According to harmonic transition-state theory on RPBE//rev-vdW-DF2, the reaction AlCl3* → AlCl2* + Cl* on Al-terminated γ-TiAl(110) precovered with 8.8 CH3 per nm² (lateral cell area: 1.37 nm²) (remark: the surface itself rearranges; the layer rearranges into a lower form than its reference; the layer has a lower arrangement that the search missed; counts from the reactant's rearranged layer; the search may have missed a lower arrangement of the layer; may include a further rebuilding of the surface; the layer is metastable; no saddle, and the path may rise further; may be too fast, as any rise to the separated fragments isn't counted; the reactant is unbound in this method, so this means little) has a 200 °C forward rate constant, log10(k/s⁻¹) of 11.0, a 300 °C forward rate constant, log10(k/s⁻¹) of 11.2 and a 400 °C forward rate constant, log10(k/s⁻¹) of 11.4.
At the harmonic transition-state theory on RPBE//rev-vdW-DF2 level, the elementary step CH$_{2}$CCC* → CH$_{2}$C* + C2* on CoSi$_{2}$(110) with mixed Co/Si termination (remark: the barrier may be too low, as DFT didn't follow the whole path) shows a 200 °C forward rate constant, log10(k/s⁻¹) of -3.5, a 300 °C forward rate constant, log10(k/s⁻¹) of -0.6, a 400 °C forward rate constant, log10(k/s⁻¹) of 1.5 and a log10 of the backward rate constant in site⁻¹ s⁻¹ at 300 °C and unit coverages of 5.6.
At the harmonic transition-state theory on r2SCAN+rVV10//rev-vdW-DF2 level, the reaction CH3CHCH2* → CH3CHCH* + H* on Si/Ti-terminated Ti5Si3(0001) (remark: the same calculation in rev-vdW-DF2 missed its lab check on barriers; run without spin, with rev-vdW-DF2's change with spin added; the program warned about an electronic state) shows a 200 °C forward rate constant, log10(k/s⁻¹) of 6.8, a 300 °C forward rate constant, log10(k/s⁻¹) of 7.9, a 400 °C forward rate constant, log10(k/s⁻¹) of 8.7, a log10 of the backward rate constant in site⁻¹ s⁻¹ at 300 °C and unit coverages of -3.8 and a log10 of the reactive sticking probability at 300 °C of 0.0.
According to harmonic transition-state theory on RPBE//rev-vdW-DF2, the reaction SiHCl3* → SiHCl2* + Cl* on Si-terminated PtSi(011) (axes b < a < c) precovered with 3.8 PF3 per nm² (lateral cell area: 1.58 nm²) (remark: the layer has a lower arrangement that the search missed; the barrier may be too high, as the path starts above the reactants' lowest state; the layer rearranges into a higher form than its reference, and a lower one may exist; the saddle is mainly another motion than the bond's breaking; may be too fast, as any rise to the separated fragments isn't counted; the reactant is unbound in this method, so this means little) has a 200 °C forward rate constant, log10(k/s⁻¹) of 0.3, a 300 °C forward rate constant, log10(k/s⁻¹) of 2.3 and a 400 °C forward rate constant, log10(k/s⁻¹) of 3.8.
According to harmonic transition-state theory on optB88-vdW//rev-vdW-DF2, the reaction Cu(dmap)2* + H* → Cu(dmap)* + Hdmap* on Al/Cu-terminated η2-CuAl(001) (axes b < c < a) (Hdmap: 1-dimethylamino-2-propanol, dmap: 1-dimethylamino-2-propoxide) (remark: the same calculation in rev-vdW-DF2 missed its lab check on barriers) has a log10 k$_{fwd}$ (s⁻¹ per site, unit coverages) at 200 °C of -6.5, a log10 k$_{fwd}$ (s⁻¹ per site, unit coverages) at 300 °C of -2.7, a log10 k$_{fwd}$ (s⁻¹ per site, unit coverages) at 400 °C of -0.1 and a log10 of the backward rate constant in site⁻¹ s⁻¹ at 300 °C and unit coverages of 2.8.
According to harmonic transition-state theory on r2SCAN+rVV10//rev-vdW-DF2, the reaction Zr(N(CH3)2)* → Zr* + N(CH3)2* on Al-terminated D023-ZrAl3(110) (remark: the same calculation in rev-vdW-DF2 missed its lab check on barriers; the barrier may be too low, as DFT didn't follow the whole path; an earlier saddle may be higher) has a 200 °C forward rate constant, log10(k/s⁻¹) of 0.9, a 300 °C forward rate constant, log10(k/s⁻¹) of 2.8, a 400 °C forward rate constant, log10(k/s⁻¹) of 4.2 and a log10 of the backward rate constant in site⁻¹ s⁻¹ at 300 °C and unit coverages of 3.8.
According to harmonic transition-state theory on optB88-vdW//rev-vdW-DF2, the reaction Ir(acac)(CO)2* → Ir(acac)(CO)* + CO* on Ir(111) precovered with 5.6 CO per nm² (1.61 nm² cell, acac: acetylacetonate) (remark: the same calculation in rev-vdW-DF2 missed its lab check on clean surfaces' barriers; may be too fast, as any rise to the separated fragments isn't counted) has a 200 °C forward rate constant, log10(k/s⁻¹) of 7.5, a 300 °C forward rate constant, log10(k/s⁻¹) of 8.6, a 400 °C forward rate constant, log10(k/s⁻¹) of 9.4 and a base-10 logarithm of the reaction probability per incident gas molecule at 300 °C, if not blocked by the layer of 0.0.
At the harmonic transition-state theory on optB88-vdW//rev-vdW-DF2 level, the reaction Al(Me-amd)I2* → Al(Me-amd)I* + I* on Al/Cu-terminated θ-CuAl2(101) (Me-amd: N,N'-dimethylacetamidinate) (remark: the same calculation in rev-vdW-DF2 missed its lab check on barriers; the saddle has no imaginary mode on a rigid slab) shows a 200 °C forward rate constant, log10(k/s⁻¹) of 12.0, a 300 °C forward rate constant, log10(k/s⁻¹) of 12.1, a 400 °C forward rate constant, log10(k/s⁻¹) of 12.2, a log10 of the backward rate constant in site⁻¹ s⁻¹ at 300 °C and unit coverages of 10.7 and a log10 of the reactive sticking probability at 300 °C of 0.0.
At the harmonic transition-state theory on rev-vdW-DF2 level, the reaction Rh(C2H4)2(Cp)* → Rh(C2H4)(Cp)* + C2H4* on Rh(211) precovered with 11.2 H per nm² (lateral cell area: 1.78 nm²) (remark: this method missed its lab check on clean surfaces' barriers; an adsorbate's ring lies on the surface, and has nearly left its metal; an adsorbed state may be short-lived; may be too fast, as any rise to the separated fragments isn't counted; further bonds break past the saddle) shows a 200 °C forward rate constant, log10(k/s⁻¹) of 12.7, a 300 °C forward rate constant, log10(k/s⁻¹) of 12.8 and a 400 °C forward rate constant, log10(k/s⁻¹) of 12.8.
According to harmonic transition-state theory on rev-vdW-DF2, MoOCl$_{3}$* → MoOCl$_{2}$* + Cl* on Mo(110) precovered with 3.6 C$_{2}$H$_{5}$/nm² (lateral cell area: 1.12 nm²) (remark: this method missed its lab check on clean surfaces' barriers; it may split as it lands; the layer rearranges into a higher form than its reference, and a lower one may exist; may be too fast, as any rise to the separated fragments isn't counted; further bonds break past the saddle) has a 200 °C forward rate constant, log10(k/s⁻¹) of 11.2, a 300 °C forward rate constant, log10(k/s⁻¹) of 11.4 and a 400 °C forward rate constant, log10(k/s⁻¹) of 11.6.
At the harmonic transition-state theory on r2SCAN+rVV10//rev-vdW-DF2 level, Si$_{2}$H$_{6}$ decomposition (Si$_{2}$H$_{6}$* → 2 SiH$_{3}$*) on Si-terminated Mo$_{3}$Si(110) predosed with 3.0 CO per nm² (lateral cell area: 1.35 nm²) (remark: the same calculation in rev-vdW-DF2 missed its lab check on clean surfaces' barriers; an adsorbate has partly split) shows a 200 °C forward rate constant, log10(k/s⁻¹) of 10.9, a 300 °C forward rate constant, log10(k/s⁻¹) of 11.2 and a 400 °C forward rate constant, log10(k/s⁻¹) of 11.4.
At the harmonic transition-state theory on r2SCAN+rVV10//rev-vdW-DF2 level, the reaction Ru(Me-amd)2(CO)2* → Ru(CH3NC(CH3)NCH2)(Me-amd)(CO)2* + H* on Ru(0001) precovered with 13.2 Al per nm² (1.59 nm² cell, Me-amd: N,N'-dimethylacetamidinate) (remark: the same calculation in rev-vdW-DF2 missed its lab check on clean surfaces' barriers; the barrier may be too high, as the path starts above the reactants' lowest state; the surface itself rearranges; the layer rearranges into a higher form than its reference, and a lower one may exist; the search may have missed a lower arrangement of the layer; may be too fast, as any rise to the separated fragments isn't counted) shows a 200 °C forward rate constant, log10(k/s⁻¹) of -5.7, a 300 °C forward rate constant, log10(k/s⁻¹) of -2.5, a 400 °C forward rate constant, log10(k/s⁻¹) of -0.3 and a log10 of the reactive sticking probability at 300 °C of -4.6.
At the harmonic transition-state theory on optB88-vdW//rev-vdW-DF2 level, the reaction AlH(CH3)2* → AlH(CH3)* + CH3* on Al/Ni-terminated NiAl(110) precovered with 3.0 Me-amd per nm² (1.64 nm² cell, Me-amd: N,N'-dimethylacetamidinate) (remark: the same calculation in rev-vdW-DF2 missed its lab check on clean surfaces' barriers; the barrier may be too high, as the path starts above the reactants' lowest state; the layer rearranges into a higher form than its reference, and a lower one may exist) shows a 200 °C forward rate constant, log10(k/s⁻¹) of 4.9, a 300 °C forward rate constant, log10(k/s⁻¹) of 6.1, a 400 °C forward rate constant, log10(k/s⁻¹) of 7.0, a log10 of the backward rate constant in site⁻¹ s⁻¹ at 300 °C and unit coverages of 4.5 and a base-10 logarithm of the reaction probability per incident gas molecule at 300 °C, if not blocked by the layer of -5.3.
According to harmonic transition-state theory on RPBE//rev-vdW-DF2, the dissociation of SiH$_{2}$F$_{2}$* into SiH$_{2}$F* and F* on the Si-terminated HfSi(210) surface (lattice parameters b < c < a) (remark: no saddle, as the path falls straight to the products) has a 200 °C forward rate constant, log10(k/s⁻¹) of 9.0, a 300 °C forward rate constant, log10(k/s⁻¹) of 9.7, a 400 °C forward rate constant, log10(k/s⁻¹) of 10.2, a log10 of the backward rate constant in site⁻¹ s⁻¹ at 300 °C and unit coverages of 8.2 and a log10 of the reactive sticking probability at 300 °C of -1.6.
At the harmonic transition-state theory on RPBE//rev-vdW-DF2 level, the surface reaction Mo(NH)I$_{3}$(ads) → MoNI$_{3}$(ads) + H(ads) on the Mo/N-terminated (001) plane of β-Mo$_{2}$N (remark: the program warned about an electronic state; further bonds break past the saddle) shows a 200 °C forward rate constant, log10(k/s⁻¹) of 3.8, a 300 °C forward rate constant, log10(k/s⁻¹) of 5.5, a 400 °C forward rate constant, log10(k/s⁻¹) of 6.6 and a log10 of the backward rate constant in site⁻¹ s⁻¹ at 300 °C and unit coverages of 4.9.
According to harmonic transition-state theory on RPBE//rev-vdW-DF2, the reaction NH3* → NH2* + H* on Al/Co-terminated CoAl(110) precovered with 6.6 AlCl per nm² (0.91 nm² cell) has a 200 °C forward rate constant, log10(k/s⁻¹) of 1.2, a 300 °C forward rate constant, log10(k/s⁻¹) of 3.1, a 400 °C forward rate constant, log10(k/s⁻¹) of 4.5 and a log10 of the backward rate constant in site⁻¹ s⁻¹ at 300 °C and unit coverages of 2.0.